Simulation summary

With HSE06+D3, we obtain for HgCu$_{2}$GeTeS$_{3}$ in Cm, monoclinic a volume of 21.1 Å³/atom.
Calculations on LaAg2Al2 in P4/nmm with DFT (r2SCAN) yield a net moment of 0.00 μB/atom.
With DFT (r2SCAN), we obtain for Al$_{3}$Cu$_{7}$La$_{2}$ in P2/m, monoclinic a calculated band gap of 0.00 eV.
With DFT (r2SCAN), we obtain for In$_{2}$MgGeN$_{4}$ in Pmn2$_{1}$, orthorhombic an energy of formation of -0.40 eV/atom.
With RPBE, we obtain for the (20-1) surface of RbHf5Te8 in C2/m an adsorption energy of H by RPBE of 0.09 eV.
With RPA on RPBE's orbitals, for r2SCAN+rVV10's lowest face, we obtain for BiNaTe$_{2}$ in R$\bar{3}$m, rhombohedral a surface energy by the RPA of 0.32 J/m².
Calculations on ZnErCsTe$_{3}$ in Cmcm, orthorhombic with r2SCAN+rVV10 (remark: 4f moments left out) yield a net moment of 0.00 μB/atom.
Calculations on AlFeTm in Amm2, orthorhombic with DFT (r2SCAN) yield a shear modulus of 62 GPa and a Young's modulus of 151 GPa.